First-principles data

r2SCAN+rVV10 run on 5-coordinate surface site on α-AlF3(01-12), ligand transfer F* + Si(CH3)3(NMe2) → NMe2* + SiF(CH3)3, which hands NMe2 to a top Al atom (originally bonded to 5 F), 1.92 nm² cell finished: interatomic N-Al distance in the activated complex (bond made by the reaction) = 1.93 angstrom, interatomic Si-F distance in the activated complex (bond made by the reaction) = 1.83 angstrom, r(Si-N) at the TS, bond broken = 2.77 angstrom, r(F-Al) at the TS, bond broken = 1.77 angstrom, minimum possible magnitude of the TS imaginary frequency = 131 cm^-1